Calculated properties

## Si-C bond cleavage of the SiF3-CH2NH2 cluster by the OH⁻ anion in aqueous solution (pristine or plasma-exposed low-k film model), 3 further explicit waters, etchant at 1 mol/L, associative path
PBE0-D3(BJ)/SMD//B3LYP-D4 results
remark: this method missed its lab check
ΔG of the reactant complex vs. separated reactants (25 °C): 30.7 kJ/mol
G_rel of the Si–O bond-forming, H-transfer transition state TS1 (25 °C, zero at separated reactants): 42.4 kJ/mol
ΔG for forming the first intermediate, an adduct, from the separate reactants at 25 °C: -59.7 kJ/mol
ΔG‡ of TS2 (Si–O bond making with H transfer, 25 °C) measured from the separated reactants: -12.0 kJ/mol
ΔG of the second intermediate vs. separated reactants (adduct, 25 °C): -41.4 kJ/mol
G_rel(TS3) referenced to separated reactants, Si-C bond cleavage plus H transfer, 25 °C: 56.3 kJ/mol

## Si–O bond cleavage in SiF3-OSi(OH)3 (a cluster model of SiO2) by HF in aqueous solution, no further explicit waters, etchant at 1 mol/L, associative path
ωB97M-V/SMD//B3LYP-D4 results
remark: this method missed its lab check
ΔG of the reactant complex vs. separated reactants (25 °C): 10.1 kJ/mol
G_rel of the Si–F bond-forming, H-transfer transition state TS1 (25 °C, zero at separated reactants): 101.8 kJ/mol
relative Gibbs energy of the intermediate adduct (25 °C, separated reactants taken as zero): 15.4 kJ/mol
relative Gibbs energy of the post-reaction complex (25 °C, separated reactants as zero): 15.8 kJ/mol

## breaking of the silicon-silicon bond in Si(SiH3)(OH)2-SiH3 (a molecular model of silicon) by the OH⁻ ion in water, 6 further explicit waters, etchant at 1 mol/L, associative path
ωB97M-V/C-PCM//B3LYP-D4 results
remark: this method missed its lab check
ΔG of the reactant complex vs. separated reactants (25 °C): -25.7 kJ/mol
ΔG(separated reactants → TS1) for Si-O formation with 2 H transfers at 25 °C: 27.2 kJ/mol
ΔG for forming the first intermediate, an adduct, from the separate reactants at 25 °C: -1.2 kJ/mol
G_rel of the second TS (Si–Si bond rupture, 25 °C, zero at the isolated reactants): 7.9 kJ/mol
free energy of intermediate 2, with the bond cleaved and a new group on the centre, relative to the isolated reactants at 25 °C: -27.5 kJ/mol
ΔG‡ for H transfer via TS3 measured from the separated reactants at 25 °C: -24.0 kJ/mol

## the aqueous cleavage of the Hf-O bond of Hf(OH)3-OZr(OH)3 (a cluster model of doped or mixed HfO2) by F⁻, 3 further explicit waters, etchant at 1 mol/L, a path on which the metal first binds the new group
LC-ωPBE-D3(BJ)/SMD//B3LYP-D4 results
remark: this method missed its lab check; includes the metal's uptake of water; the metal may hold too few waters; forms with a further bridge, which can be much lower, were left out
ΔG of the reactant complex vs. separated reactants (25 °C): -49.8 kJ/mol
first transition-state free energy referenced to the reactants at infinite separation (hafnium–fluorine bond formation, 25 °C): -30.3 kJ/mol
Gibbs energy with respect to the infinitely separated reactants of the intermediate with the bond intact and a new group other than water coordinated to the metal at 25 °C: -113.6 kJ/mol
Gibbs energy of the Hf–O cleavage transition state (TS2) at 25 °C measured from the reactants at infinite separation: -56.1 kJ/mol

## Si–O bond cleavage in Si(OH)2F-OSi(OH)3 (a cluster model of SiO2) by H2F3⁻ in aqueous solution, 3 further explicit waters, etchant at 1 mol/L, associative path
ωB97M-V/SMD//B3LYP-D4 results
remark: this method missed its lab check
ΔG of the reactant complex vs. separated reactants (25 °C): -3.5 kJ/mol

## oxidative reaction of H2O2 with the Si–H bond of the silicon model cluster SiH(SiH3)2–H in aqueous medium, 6 further explicit waters, etchant at 1 mol/L, multistep oxidation
PBE0-D3(BJ)/SMD//B3LYP-D4 results
remark: this method missed its lab check
ΔG of the reactant complex vs. separated reactants (25 °C): 28.9 kJ/mol
first transition-state free energy referenced to the reactants at infinite separation (silicon–oxygen bond formation, 25 °C): 104.0 kJ/mol
relative Gibbs energy of the intermediate adduct (25 °C, separated reactants taken as zero): 91.3 kJ/mol
free energy of the second transition state (H–O bond forming, Si–H and O–O bonds breaking, hydrogen transfer) with respect to the isolated reactants at 25 °C: 132.2 kJ/mol
relative Gibbs energy of the post-reaction complex (25 °C, separated reactants as zero): -378.1 kJ/mol

## the aqueous cleavage of the B-O bond of B(OH)2-OSi(OH)3 (a cluster model of borosilicate glass) by HF, 1 further explicit water, etchant at 1 mol/L, associative path
PBE0-D3(BJ)/SMD//B3LYP-D4 results
remark: this method missed its lab check
ΔG of the reactant complex vs. separated reactants (25 °C): 13.7 kJ/mol
G_rel of the B–F bond-forming, H-transfer transition state TS1 (25 °C, zero at separated reactants): 54.6 kJ/mol
ΔG for forming the first intermediate, an adduct, from the separate reactants at 25 °C: 54.1 kJ/mol
ΔG(separated reactants → TS2) at 25 °C (H transfer): 68.9 kJ/mol
ΔG of the second intermediate vs. separated reactants (adduct, 25 °C): 16.5 kJ/mol
ΔG(separated reactants → TS3) at 25 °C with 2 H transfers in TS3: 51.6 kJ/mol

## neutral hydrolysis of the Si-O bond of Si(CH2OH)(OH)2-OSiH3 in water (cluster model of a low-k film or silane monolayer), 3 further explicit waters, in pure water, associative path
LC-ωPBE-D3(BJ)/SMD//B3LYP-D4 results
remark: this method missed its lab check
ΔG of the reactant complex vs. separated reactants (25 °C): 12.0 kJ/mol
relative Gibbs energy of the intermediate adduct (25 °C, separated reactants taken as zero): 80.0 kJ/mol
relative Gibbs energy of the post-reaction complex (25 °C, separated reactants as zero): 26.9 kJ/mol

## wet chemical oxidation of the Ge-Si bond in SiGe (cluster model GeH2F-SiH3) by aqueous H2O2, 3 further explicit waters, etchant at 1 mol/L, multistep oxidation
LC-ωPBE-D3(BJ)/SMD//B3LYP-D4 results
remark: this method missed its lab check
ΔG of the reactant complex vs. separated reactants (25 °C): 23.8 kJ/mol
relative Gibbs energy of the intermediate (bond unbroken, 25 °C, separated reactants = 0): 83.3 kJ/mol
Gibbs energy of the second transition state relative to the separated reactants (Ge-O forms, Ge-Si breaks and O-O breaks, 25 °C): 123.5 kJ/mol
relative Gibbs energy of the post-reaction complex (25 °C, separated reactants as zero): -420.4 kJ/mol

## aqueous cleavage of the Si-N bond of Si(SiH3)2(NH2)-NHSiH3 (a cluster model of silicon-rich nitride) by HF with H3O⁺, 3 further explicit waters, etchant at 1 mol/L, its parts already together, associative path
ωB97M-V/C-PCM//B3LYP-D4 results
remark: this method missed its lab check
ΔG of the reactant complex vs. separated reactants (25 °C): -32.6 kJ/mol
ΔG(separated reactants → TS1) for Si-F formation with 2 H transfers at 25 °C: -17.6 kJ/mol
ΔG for forming the first intermediate, an adduct, from the separate reactants at 25 °C: -43.9 kJ/mol
ΔG(separated reactants → TS2) at 25 °C (H transfer): -43.2 kJ/mol
ΔG of the second intermediate vs. separated reactants (adduct, 25 °C): -66.1 kJ/mol
relative Gibbs energy of the post-reaction complex (25 °C, separated reactants as zero): -103.4 kJ/mol

## breaking of the silicon-silicon bond in SiF3-SiH(SiH3)2 (a molecular model of silicon) by HF under aqueous conditions, 3 further explicit waters, etchant at 1 mol/L, associative path
PBE0-D3(BJ)/SMD//B3LYP-D4 results
remark: this method missed its lab check
ΔG of the reactant complex vs. separated reactants (25 °C): 24.7 kJ/mol
G_rel of the Si–F bond-forming, H-transfer transition state TS1 (25 °C, zero at separated reactants): 33.2 kJ/mol
ΔG for forming the first intermediate, an adduct, from the separate reactants at 25 °C: 3.6 kJ/mol
G_rel of the second TS (Si–Si bond rupture, 25 °C, zero at the isolated reactants): 86.5 kJ/mol
free energy of intermediate 2, with the bond cleaved and a new group on the centre, relative to the isolated reactants at 25 °C: 79.4 kJ/mol
relative Gibbs energy of the post-reaction complex (25 °C, separated reactants as zero): -68.1 kJ/mol

## Ge–Si bond cleavage in Ge(SiH3)(OH)2-SiH3 (a cluster model of SiGe) by OH⁻ in aqueous solution, 1 further explicit water, etchant at 1 mol/L, associative path
PBE0-D3(BJ)/SMD//B3LYP-D4 results
remark: this method missed its lab check; with so few waters the separated reactants lie too high, so the etchant seems too reactive
ΔG of the reactant complex vs. separated reactants (25 °C): -14.1 kJ/mol
G_rel of the Ge–O bond-forming, H-transfer transition state TS1 (25 °C, zero at separated reactants): 10.8 kJ/mol
ΔG for forming the first intermediate, an adduct, from the separate reactants at 25 °C: 6.0 kJ/mol
Gibbs energy of the Ge–Si cleavage transition state (TS2) at 25 °C measured from the reactants at infinite separation: 50.8 kJ/mol
free energy of intermediate 2, with the bond cleaved and a new group on the centre, relative to the isolated reactants at 25 °C: 40.3 kJ/mol
ΔG‡ for H transfer via TS3 measured from the separated reactants at 25 °C: 47.4 kJ/mol

## aqueous cleavage of the Si-O bond of Si(OSiH3)3-OH (a cluster model of SiO2) by water (helped by acetic acid), 3 further explicit waters, etchant at 1 mol/L, associative path
r2SCAN-D4/SMD//B3LYP-D4 results
remark: this method missed its lab check
ΔG of the reactant complex vs. separated reactants (25 °C): 8.0 kJ/mol
first transition-state free energy referenced to the reactants at infinite separation (silicon–oxygen bond formation, 25 °C): 53.4 kJ/mol
relative Gibbs energy of the intermediate adduct (25 °C, separated reactants taken as zero): 48.7 kJ/mol
ΔG‡ of TS2 (Si–O scission with 2 H transfers, 25 °C) measured from the separated reactants: 57.8 kJ/mol
relative Gibbs energy of the post-reaction complex (25 °C, separated reactants as zero): 14.9 kJ/mol

## the aqueous cleavage of the Si-Cl bond of Si(SiH3)3-Cl (a cluster model of silicon after a halogen's etch) by OH⁻, 1 further explicit water, etchant at 1 mol/L, direct path with no adduct
ωB97M-V/SMD//B3LYP-D4 results
remark: this method missed its lab check; with so few waters the separated reactants lie too high, so the etchant seems too reactive
ΔG of the reactant complex vs. separated reactants (25 °C): 28.1 kJ/mol
relative Gibbs energy of the post-reaction complex (25 °C, separated reactants as zero): -103.2 kJ/mol

## oxidation in aqueous solution of the Si-Si bond in SiF-Si at a corner atom of a ten-silicon-atom cage capped with H, mimicking a (111) face, by H2O2 together with HF, 3 further explicit waters, etchant at 1 mol/L, its parts already together, multistep oxidation
LC-ωPBE-D3(BJ)/SMD//B3LYP-D4 results
remark: this method missed its lab check
ΔG of the reactant complex vs. separated reactants (25 °C): 20.2 kJ/mol
G_rel of the Si–O bond-forming, H-transfer transition state TS1 (25 °C, zero at separated reactants): 77.2 kJ/mol
ΔG(TS2) vs. separated reactants (Si–O formation, Si–Si and O–O scission, H transfer, 25 °C): 101.5 kJ/mol
relative Gibbs energy of the post-reaction complex (25 °C, separated reactants as zero): -472.1 kJ/mol

## Si–Si bond oxidation by H2O2 in the presence of HF in water (SiH(SiH3)F-SiH3 cluster model of Si), 3 further explicit waters, etchant at 1 mol/L, its parts already together, multistep oxidation
LC-ωPBE-D3(BJ)/SMD//B3LYP-D4 results
remark: this method missed its lab check; a structure keeps a stray imaginary mode
ΔG of the reactant complex vs. separated reactants (25 °C): 19.1 kJ/mol

## attack of H3PO4(aq) that breaks the Si–N bond of Si(OH)3-NHSiH3 (a cluster representing silicon nitride), 6 further explicit waters, etchant at 1 mol/L, associative path
LC-ωPBE-D3(BJ)/SMD//B3LYP-D4 results
remark: this method missed its lab check
ΔG of the reactant complex vs. separated reactants (25 °C): 17.1 kJ/mol
first transition-state free energy referenced to the reactants at infinite separation (silicon–oxygen bond formation, 25 °C): 38.1 kJ/mol
relative Gibbs energy of the intermediate adduct (25 °C, separated reactants taken as zero): 2.4 kJ/mol
Gibbs energy of the Si–N cleavage transition state (TS2) at 25 °C measured from the reactants at infinite separation: 33.6 kJ/mol
relative Gibbs energy of the post-reaction complex (25 °C, separated reactants as zero): -26.1 kJ/mol

## the aqueous cleavage of the Si-C bond of Si(OH)3-CH2Si(OH)3 (a cluster model of SiC or SiCO) by HF2⁻, 3 further explicit waters, etchant at 1 mol/L, associative path
ωB97M-V/SMD//B3LYP-D4 results
remark: this method missed its lab check
ΔG of the reactant complex vs. separated reactants (25 °C): 5.5 kJ/mol
first transition-state free energy referenced to the reactants at infinite separation (silicon–fluorine bond formation, 25 °C): 54.4 kJ/mol
relative Gibbs energy of the intermediate adduct (25 °C, separated reactants taken as zero): 28.4 kJ/mol
ΔG(isolated reactants → transition state 2) for Si–C cleavage accompanied by H transfer at 25 °C: 137.8 kJ/mol
relative Gibbs energy of the post-reaction complex (25 °C, separated reactants as zero): -91.4 kJ/mol

## the aqueous cleavage of the Sn-O bond of SnF3-OSi(OH)3 (a cluster model of a silicate of Sn) by HF with H3O⁺, 3 further explicit waters, etchant at 1 mol/L, its parts already together, a path on which the metal first binds the new group
ωB97M-V/C-PCM//B3LYP-D4 results
remark: this method missed its lab check; includes the metal's uptake of water; the metal may hold too few waters; forms with a further bridge, which can be much lower, were left out
ΔG of the reactant complex vs. separated reactants (25 °C): -83.4 kJ/mol
G_rel of the Sn–F bond-forming, H-transfer transition state TS1 (25 °C, zero at separated reactants): -53.5 kJ/mol
G(first intermediate) − G(separated reactants) at 25 °C (intermediate with the bond intact and a new non-water group on the metal): -97.7 kJ/mol
Gibbs free energy change at 25 °C from the separated reactants to the second intermediate, with the bond intact and a new non-water ligand on the metal center: -86.4 kJ/mol
ΔG‡ for Sn-O bond cleavage via TS3 measured from the separated reactants at 25 °C: -69.4 kJ/mol
relative Gibbs energy of the post-reaction complex (25 °C, separated reactants as zero): -101.3 kJ/mol

## the aqueous cleavage of the Si-O bond of Si(OH)3-OSi(OSiH3)3 (a cluster model of SiO2) by water, 3 further explicit waters, in pure water, associative path
ωB97M-V/SMD//B3LYP-D4 results
remark: this method missed its lab check
ΔG of the reactant complex vs. separated reactants (25 °C): 13.2 kJ/mol
ΔG for forming the first intermediate, an adduct, from the separate reactants at 25 °C: 47.3 kJ/mol
ΔG of the second intermediate vs. separated reactants (adduct, 25 °C): 76.9 kJ/mol
ΔG‡ for H transfer via TS3 measured from the separated reactants at 25 °C: 77.1 kJ/mol
Int3 adduct free energy vs. free reactants (25 °C): 73.9 kJ/mol
relative Gibbs energy of the post-reaction complex (25 °C, separated reactants as zero): 31.1 kJ/mol

## the aqueous cleavage of the Si-N bond of SiCl(OH)2-NHSiH3 (a cluster model of nitride with leftover Cl) by F⁻ with NH4⁺, 3 further explicit waters, etchant at 1 mol/L, its parts already together, associative path
ωB97M-V/SMD//B3LYP-D4 results
remark: this method missed its lab check
ΔG of the reactant complex vs. separated reactants (25 °C): 8.2 kJ/mol
first transition-state free energy referenced to the reactants at infinite separation (silicon–fluorine bond formation, 25 °C): 28.0 kJ/mol
ΔG for forming the first intermediate, an adduct, from the separate reactants at 25 °C: -13.5 kJ/mol
ΔG(separated reactants → TS2) at 25 °C (H transfer): 52.6 kJ/mol
ΔG of the second intermediate vs. separated reactants (adduct, 25 °C): 10.6 kJ/mol
ΔG‡ for H transfer via TS3 measured from the separated reactants at 25 °C: 17.1 kJ/mol

## aqueous cleavage of the Si-Si bond of Si(OH)3-SiH2PH2 (a cluster model of phosphorus-doped silicon) by F⁻, 3 further explicit waters, etchant at 1 mol/L, associative path
DLPNO-CCSD(T)/CBS//B3LYP-D4 plus ωB97M-V/SMD solvation results
remark: this method missed its lab check
ΔG of the reactant complex vs. separated reactants (25 °C): 15.8 kJ/mol
first transition-state free energy referenced to the reactants at infinite separation (silicon–fluorine bond formation, 25 °C): 43.1 kJ/mol
relative Gibbs energy of the intermediate adduct (25 °C, separated reactants taken as zero): 30.7 kJ/mol
ΔG(TS2) vs. separated reactants (Si-Si breaks, H transfer, 25 °C): 42.6 kJ/mol
relative Gibbs energy of the post-reaction complex (25 °C, separated reactants as zero): -79.3 kJ/mol

## Ge–Se bond cleavage in GeH2(OH)-SeGeH3 (a cluster model of GeSe) by HCl in aqueous solution, 3 further explicit waters, etchant at 1 mol/L, its parts already together, associative path
ωB97M-V/SMD//B3LYP-D4 results
remark: this method missed its lab check
ΔG of the reactant complex vs. separated reactants (25 °C): 12.8 kJ/mol
relative Gibbs energy of the intermediate adduct (25 °C, separated reactants taken as zero): 37.9 kJ/mol
Gibbs energy of the Ge–Se cleavage transition state (TS2) at 25 °C measured from the reactants at infinite separation: 57.3 kJ/mol
relative Gibbs energy of the post-reaction complex (25 °C, separated reactants as zero): 25.5 kJ/mol

## aqueous cleavage of the Si-O bond of Si(OH)3-OPO(OH)2 (a cluster model of phosphosilicate glass) by HF2⁻ with NH4⁺, 3 further explicit waters, etchant at 1 mol/L, its parts already together, associative path
ωB97M-V/SMD//B3LYP-D4 results
remark: this method missed its lab check
ΔG of the reactant complex vs. separated reactants (25 °C): -20.9 kJ/mol
ΔG(separated reactants → TS1) for Si-F formation with 2 H transfers at 25 °C: 12.5 kJ/mol
relative Gibbs energy of the intermediate adduct (25 °C, separated reactants taken as zero): -26.8 kJ/mol
ΔG_TS2 (Si-O breaking + H transfer, T = 25 °C, relative to the free reactants): -16.3 kJ/mol
relative Gibbs energy of the post-reaction complex (25 °C, separated reactants as zero): -35.2 kJ/mol

## aqueous cleavage of the Si-O bond of Si(OH)3-OGe(OH)3 (a cluster model of SiGe's oxide) by F⁻ with NH4⁺, 3 further explicit waters, etchant at 1 mol/L, its parts already together, associative path
LC-ωPBE-D3(BJ)/SMD//B3LYP-D4 results
remark: this method missed its lab check
ΔG of the reactant complex vs. separated reactants (25 °C): 5.0 kJ/mol
first transition-state free energy referenced to the reactants at infinite separation (silicon–fluorine bond formation, 25 °C): 38.7 kJ/mol
relative Gibbs energy of the intermediate adduct (25 °C, separated reactants taken as zero): 12.4 kJ/mol
Gibbs energy of the Si–O cleavage transition state (TS2) at 25 °C measured from the reactants at infinite separation: 48.3 kJ/mol
relative Gibbs energy of the post-reaction complex (25 °C, separated reactants as zero): 19.8 kJ/mol

## the aqueous cleavage of the Si-Si bond of Si(OH)3-Si(SiH3)(GeH3)2 (a cluster model of SiGe) by HF2⁻, 3 further explicit waters, etchant at 1 mol/L, associative path
ωB97M-V/SMD//B3LYP-D4 results
remark: this method missed its lab check
ΔG of the reactant complex vs. separated reactants (25 °C): 6.4 kJ/mol
first transition-state free energy referenced to the reactants at infinite separation (silicon–fluorine bond formation, 25 °C): 52.0 kJ/mol
ΔG for forming the first intermediate, an adduct, from the separate reactants at 25 °C: 25.2 kJ/mol
G_rel of the second TS (Si–Si bond rupture, 25 °C, zero at the isolated reactants): 36.3 kJ/mol
free energy of intermediate 2, with the bond cleaved and a new group on the centre, relative to the isolated reactants at 25 °C: 4.2 kJ/mol
ΔG‡ for H transfer via TS3 measured from the separated reactants at 25 °C: 15.7 kJ/mol

## the aqueous cleavage of the Ge-O bond of Ge(OGeH3)2(OH)-OGeH3 (a cluster model of GeO2) by acid hydrolysis with H3O⁺, 3 further explicit waters, etchant at 1 mol/L, associative path
r2SCAN-D4/SMD//B3LYP-D4 results
remark: this method missed its lab check; probably too high, as the hydronium must stay beside the bond
ΔG of the reactant complex vs. separated reactants (25 °C): 11.7 kJ/mol
G_rel of the Ge–O bond-forming, H-transfer transition state TS1 (25 °C, zero at separated reactants): 37.2 kJ/mol
ΔG for forming the first intermediate, an adduct, from the separate reactants at 25 °C: 31.9 kJ/mol
ΔG of the second intermediate vs. separated reactants (adduct, 25 °C): 34.0 kJ/mol
Int3 adduct free energy vs. free reactants (25 °C): 44.2 kJ/mol
ΔG of adduct intermediate IM4 with respect to the separate reactants at 25 °C: 38.2 kJ/mol

## aqueous cleavage of the Si-O bond of Si(CH=CH2)(CH3)2-OSiH3 (a cluster model of a silylated oxide or low-k film) by water (helped by H3PO4), 3 further explicit waters, etchant at 1 mol/L, associative path
ωB97M-V/SMD//B3LYP-D4 results
remark: this method missed its lab check
ΔG of the reactant complex vs. separated reactants (25 °C): 20.2 kJ/mol
ΔG(separated reactants → TS1) for Si-O formation with 2 H transfers at 25 °C: 102.3 kJ/mol
relative Gibbs energy of the intermediate adduct (25 °C, separated reactants taken as zero): 100.5 kJ/mol
relative Gibbs energy of the post-reaction complex (25 °C, separated reactants as zero): 35.2 kJ/mol

## aqueous cleavage of the Si-H bond of SiH2(CH3)-H (a cluster model of hydrogen-rich SiC or SiCO) by HF, 3 further explicit waters, etchant at 1 mol/L, direct path with no adduct
PBE0-D3(BJ)/SMD//B3LYP-D4 results
remark: this method missed its lab check
ΔG of the reactant complex vs. separated reactants (25 °C): 24.5 kJ/mol
Gibbs energy of the activated complex minus that of the isolated reactants at 25 °C (Si–F formation and Si–H rupture with 4-fold hydrogen transfer): 93.6 kJ/mol
relative Gibbs energy of the post-reaction complex (25 °C, separated reactants as zero): -43.9 kJ/mol

## SiH(GeH3)2–OH + H2O (aqueous Si–O cleavage assisted by H3PO4, SiGe cluster model), 3 further explicit waters, etchant at 1 mol/L, associative path
ωB97M-V/C-PCM//B3LYP-D4 results
remark: this method missed its lab check
ΔG of the reactant complex vs. separated reactants (25 °C): 22.9 kJ/mol
ΔG(separated reactants → TS1) for Si-O formation with 2 H transfers at 25 °C: 74.8 kJ/mol
relative Gibbs energy of the intermediate adduct (25 °C, separated reactants taken as zero): 71.0 kJ/mol
relative Gibbs energy of the post-reaction complex (25 °C, separated reactants as zero): 33.4 kJ/mol

## the aqueous cleavage of the Si-Si bond of SiH2(SiH3)-SiH3 (a cluster model of silicon) by HF with acetic acid, 3 further explicit waters, etchant at 1 mol/L, its parts already together, associative path
PBE0-D3(BJ)/SMD//B3LYP-D4 results
remark: this method missed its lab check
ΔG of the reactant complex vs. separated reactants (25 °C): 27.9 kJ/mol

## Zr–O bond cleavage in Zr(OH)2F-OZr(OH)3 (a cluster model of ZrO2) by HF together with H3O⁺ in aqueous solution, 3 further explicit waters, etchant at 1 mol/L, its parts already together, a path on which the metal first binds the new group
ωB97M-V/SMD//B3LYP-D4 results
remark: this method missed its lab check; includes the metal's uptake of water; the metal may hold too few waters; forms with a further bridge, which can be much lower, were left out
ΔG of the reactant complex vs. separated reactants (25 °C): -142.3 kJ/mol
first transition-state free energy referenced to the reactants at infinite separation (zirconium–fluorine bond formation, 25 °C): -107.6 kJ/mol
Gibbs free energy change from the isolated reactants to the second transition state (involving 2 H transfers) at 25 °C: -138.4 kJ/mol
ΔG‡ for Zr-O bond cleavage via TS3 measured from the separated reactants at 25 °C: -130.5 kJ/mol